Calculated properties

As1 Ba2 Pd6 Zn1 (space group C2/m)
functional: r²SCAN
states at the Fermi level: 0.39 per eV per atom

Cr1 Cu1 Fr2 Se4 (space group Fddd)
functional: r2SCAN+rVV10
site moments (Cu): -0.15 μB
site moments (Cr): 1.61 μB
site moments (Se): -0.09 μB

Ca2CdOsO6 (space group R3)
functional: r²SCAN
electrons per atom (filled shells, Cd 4d): 9.9
band centre from the Fermi level (filled shells, Cd 4d): -7.77 eV
electrons per atom (filled shells, Os 5d): 5.0
band centre from the Fermi level (filled shells, Os 5d): -5.24 eV
electrons per atom (filled shells, O 2p): 5.1
band centre from the Fermi level (filled shells, O 2p): -3.52 eV

Rh1 Ru1 Se4 (space group P2_1/c)
functional: r²SCAN
mean Bader charge (Rh): 0.27 e
mean Bader charge (Ru): 0.42 e
mean Bader charge (Se): -0.17 e

Ba1 F5 La1 (space group P4/mmm)
functional: r2SCAN+SOC
valence split off energy: 0.12 eV
valence spin splitting: 0.00 meV
valence spin splitting coefficient α: 0.00 eV Å
conduction spin splitting: 0.00 meV
conduction spin splitting coefficient α: 0.00 eV Å

Cr1 F5 Sc1 (space group P2_1/c)
functional: r2SCAN+U
calculated least direct gap: 2.83 eV

C4H22Cl3O10Pr (space group P-1)
functional: r2SCAN+rVV10
elastic constant (C44): 14.2 GPa
elastic constant (C55): 10.8 GPa
elastic constant (C66): 11.8 GPa
elastic constant (C14): 0.0 GPa
elastic constant (C15): -5.9 GPa
elastic constant (C16): -3.4 GPa

Pd8Ge2As (space group Immm)
functional: r²SCAN
mean Bader charge (Pd): -0.14 e
mean Bader charge (Ge): 0.47 e
mean Bader charge (As): 0.18 e